Simulation summary

Ga5Sc4Ba in P4/mmm, #123; GGA-PBEsol; formation energy -0.56 eV/atom
Cu2HgSnS2Se2 in P1, at 2 GPa; r2SCAN meta-GGA; longest distance from Sn to its first shell of neighbours 2.570 Å; change in volume -2.877 %
Pd2In3 in P-3m1, -2% biaxial strain in the (10-10) plane; GGA-PBEsol; volume 19.2 Å³/atom
LuLaMgO4 in Aem2, #39, pressure: 2 GPa; GGA-PBEsol (remark: doubtful); hole mass (harmonic mean over directions) 1.809 m_e
Lu2BaO4 in Fd-3m, #227; GGA-PBEsol; electron effective mass 0.38 m_e
PbSnO2 in Pmmn; rev-vdW-DF2; volume 21.3 Å³/atom
YAgO2 in R-3m; SevenNet-l3i5 (machine-learned potential); volume 17.1 Å³/atom
TiSeTe in P3m1, #156; optB88-vdW; density of states within about 0.2 eV of the Fermi level 0.415 states/eV per atom; mean Fermi velocity 3.002 10⁵ m/s